Computed values

Pd8Al2Sb (C2/m), (100) surface, 19.8 Å film by DFT (PBEsol) => WF 4.61 eV
PtCs2F4Cl2 (100) surface (I4/mmm), 7.0 Å slab by r2SCAN meta-GGA => ionization potential 7.05 eV
Cd7S2Se3Te2 (Cm) by HSE06 hybrid DFT => calculated largest E_g near the Fermi energy 0.803 eV, calculated gap between the highest occupied and lowest unoccupied levels 0.803 eV
MgSc2Ni (P4/mmm), (110) surface, 9.0 Å film by DFT (PBEsol) => density of states N(E) averaged over approximately E_F ± 0.2 eV 0.951 states/eV per atom
Bi2SrO6 (P-31m), Se_O, 1 in every 18 substituted by HSE06 hybrid DFT => substitutional energy 2.23 eV
zirconium tritelluride (P2_1/m), Ti_Zr, 1 in every 8 substituted by vdW-DF2 => substitutional energy 0.97 eV
Zn4AgCa (F-43m) by r2SCAN meta-GGA => lattice constant a 7.421 angstrom
A15 Ta3Au (Pm-3n), W substituting for Ta, 1 in 24 by HSE06 hybrid DFT => density of states N(E) averaged over approximately E_F ± 0.4 eV 0.873 states/eV per atom
GaMnNi2 (100) surface (I4/mmm), 3.7 Å slab by MS0 (remark: doubtful: it includes the strain energy of another functional's geometry) => surface energy per unit area 1.95 J m-2
IrGe2 (Fm-3m), Si_Ge, 1 in every 16 substituted by r2SCAN meta-GGA => density of states N(E) averaged over approximately E_F ± 0.4 eV 0.413 states/eV per atom
ordered CuAlTe0.5Se0.5S (P1) by r2SCAN meta-GGA => electron band mass 0.23 mₑ
Nb5W4Mo (P4/mmm), (110) surface, 4.5 Å film by PET-OMAD-S (machine-learned potential) => surface energy per unit area 2.72 J m-2